First-principles data

With r2SCAN on HSE06 geometries, we obtain for iron on the titanium site (FeTi) in rutile TiO2 (charge +1, spin 3/2, about C2v symmetry, nucleus: O with 3 Ti at 1.93 to 1.98 Å, 3.49 Å from the atom with the most spin, mean of 2 alike) (remark: this charge is never the stable one; the ground state is unsure) a CQ(¹⁷O) of 1.30 MHz and a net unpaired spin inside the atomic Voronoi polyhedron of 0.008 electrons.

Calculations on the aqueous cleavage of the Si-N bond of Si(NH2)2F-NHSiH3 (a cluster model of silicon nitride) by OH⁻ (4 further explicit waters, etchant at 1 mol/L, associative path) with r2SCAN-D4/SMD//B3LYP-D4 (remark: this method missed its lab check) yield a ΔGRC relative to isolated reactants (T = 25 °C) of 18.7 kJ/mol, a ΔG_TS1 relative to the sum of the isolated reactants (Si–O bond making, T = 25 °C) of 47.4 kJ/mol, a relative free energy ΔG of the adduct IM1 at 25 °C (separated reactants taken as zero) of -14.6 kJ/mol, a relative Gibbs energy of TS2 (hydrogen transfer, 25 °C, separated reactants as zero) of 11.8 kJ/mol, a ΔG(separated reactants → adduct Int2) at 25 °C of 15.1 kJ/mol and a G(product complex) − G(separated reactants) at 25 °C of -37.4 kJ/mol.

With HSE06-D3//r2SCAN+rVV10, we obtain for acetylacetone (enol) adsorbed on α-cristobalite SiO2(101) with 4.9 Si-CH3 per nm² (adsorbed without dissociation, 0.61/nm²) (remark: not checked against measurements; at best metastable, as a reacted form is lower in r2SCAN+rVV10) a binding energy to the surface (negative if bound) of -0.41 eV.

With optB88-vdW//rev-vdW-DF2, we obtain for the SiHCH3* → CH3* + SiH* reaction on silicon-terminated IrSi(011) (axes b < a < c) (remark: the same calculation in rev-vdW-DF2 missed its lab check) a transition-state energy relative to the adsorbed reactant of 0.91 eV.

With HSE06 + one-dimensional multiphonon theory, we obtain for carbon on the oxygen site (CO) in β-Ga2O3 [C2/m] (O site surrounded by 3 Ga atoms averaging 1.91 Å away, m_tot(q = +4) = 0 μB, m_tot(q = +3) = 1 μB, q = +4 not in its ground-state configuration) (remark: it has rearranged away from the named sites; one charge is never the lowest (negative U); an unsure charge correction; from an extrapolated curve; near or past the s-wave limit, so it only shows fast capture; such values missed their lab check badly, and real capture can be far faster) a σn (direct multiphonon, 300 K, q = +4) of 1.1e-13 cm², a σn (direct multiphonon, 150 K, q = +4) of 1.5e-13 cm², a σn (direct multiphonon, 450 K, q = +4) of 1.1e-13 cm², a nonradiative electron capture coefficient at room temperature, direct multiphonon emission, for a center initially in charge state +4 of 2.5e-06 cm³/s and an activation energy of the electron capture cross-section near 300 K, charge state +4 of 0.00 eV.

Calculations on gaseous Al(vinyl)Cl (name: chloro(vinyl)aluminium) with ωB97M-V without VV10//ωB97X-D3(BJ) (remark: not checked against measurements) yield an electronic contribution to the mean static polarizability of 11.2 Å^3.

Calculations on MoF6 adsorbate on a substrate-free MoS2 monolayer (adsorbed without dissociation, 0.72/nm²) with rev-vdW-DF2//r2SCAN+rVV10 (remark: not checked against measurements; the gap nearly closes, so it's sensitive to the cell and method) yield a binding energy to the surface (negative if bound) of -0.28 eV.

Calculations on an isolated Mg⁰–Ga⁰ atom pair (lowest-energy electronic solution found, vs. two non-interacting atoms) with scalar-relativistic CCSD(T) (remark: not checked against measurements) yield a two-body interaction energy at 1.8 Å separation of 3.987 eV, a two-body interaction energy at 2 Å separation of 1.799 eV, a two-body interaction energy at 2.2 Å separation of 0.624 eV, a two-body interaction energy at 2.4 Å separation of 0.041 eV and a two-body interaction energy at 2.6 Å separation of -0.209 eV.

With r2SCAN+rVV10, we obtain for free-standing porous graphene (ten atoms of two edge-sharing hexagons removed, all 8 rim atoms singly H-terminated) with one NH3 molecule on it a ΔZPE at the permeation transition state relative to the gas phase of 0.060 eV.

With r2SCAN+rVV10//rev-vdW-DF2, we obtain for HF/NiSi(111) with mixed Ni/Si termination (remark: the same calculation in rev-vdW-DF2 missed its lab check) a ΔE_ads (negative for stable adsorption) of -0.27 eV.

With GGA-PBEsol, we obtain for the band of the Hf-O stretch of O bonded to Hf and three Mg (mixed with the skeletal bend at Mg bonded to six O; bend of OH bonded to three Mg; one mode per cell) at the reacting site after the step O-H* + HfCl4 → O-HfCl3* + HCl on hydroxylated MgO(111), with 13.1 bridging OH per nm² (lateral cell size 0.9 nm²) (remark: not checked against measurements; the product may have lower forms; rough, from few k-points) an IR intensity per cell summed over both in-plane directions of 450 km/mol.

Calculations on phosphorus diffusing interstitially in Mo [Im-3m] with PBEsol + harmonic transition-state theory on rescaled r2SCAN geometries and vibrations (remark: not checked against measurements; the barrier differs much at the rougher settings that chose the path; most of the impurity would be trapped at vacancies, so a measured diffusivity would be lower) yield a common logarithm of the diffusion constant in m² s⁻¹ at 100 °C of -10.7, a common logarithm of the diffusion constant in m² s⁻¹ at 400 °C of -9.2, a common logarithm of the diffusion constant in m² s⁻¹ at 800 °C of -8.5, an apparent activation energy of the diffusion coefficient at 400 °C of 0.25 eV and a base-10 logarithm of the Arrhenius prefactor for diffusion in m²/s at 400 °C of -7.3.

Calculations on [Cu(H2O)6]²⁺ + C2H2O2S²⁻ = [Cu(C2H2O2S)(H2O)3] + 3 H2O (aqueous) (ligand, in any protonation state: thioglycolate) with ωB97M-V/C-PCM//B3LYP-D4 with no outer waters (remark: the same calculation in ωB97M-V/SMD missed its lab check) yield a log₁₀ K_bind (25 °C) of 34.7.

With r²SCAN, we obtain for Cr substituting for Ru at the unstable stacking fault for 1/3[1-100] slip on (0001) in Ru [P63/mmc] (remark: this method probably overstates the magnetism) a Bader charge on Cr at the site closest to the fault plane of 0.85 e, a nearest-neighbour distance of Cr at the site closest to the fault plane of 2.622 Å, a Bader charge of Cr far from the fault of 0.86 e, a dNN(Cr) far from the fault of 2.625 Å and a V_rel (far from the fault) of -1.0 Å^3.

Calculations on InP [F-43m] (in shear on (001) along [100], other stresses relaxed) with r²SCAN (remark: past the peak, where the crystal may have given way) yield a strain energy at 30.6% shear strain of 429.6 meV/atom.

With r²SCAN, we obtain for an O atom (bonded to 2 In and 2 Zn at 1.91 to 2.30 Å) in amorphous oxide with a metal composition of In:Ga:Zn = 1:1:2 (sample 6, generated by quenching, no defect introduced) (remark: such values missed their lab check; a learned potential made the glass) a ¹⁷O quadrupole coupling C_Q (eQV_zz/h) of -1.97 MHz and a quadrupole asymmetry parameter η of 0.69.